Formula; Case; Method; Remark; lg(D / cm² s⁻¹) at 100 °C for q = +2; lg(D / cm² s⁻¹) at 200 °C for q = +2; lg(D / cm² s⁻¹) at 300 °C for q = +2; lg(D / cm² s⁻¹) at 400 °C for q = +2
missing oxygen atom in a low-density amorphous InGaZnO4 network of 5.24 g/cm³; 168-atom supercell, sample 7; HSE06 (relaxed in HSE06) + transition-state theory with r²SCAN prefactors; "a learned potential made the glass; not checked against measurements; corrected for the glass's own relaxation; a lower path may be missing"; -19.3; -15.2; -12.6; -10.8